PBEsol predicts that the (100) surface plane of B27 titanium monosilicide (6.5 Å film) (remark: doubtful) has a N(E) within ~0.2 eV of EF of 0.562 states/eV per atom.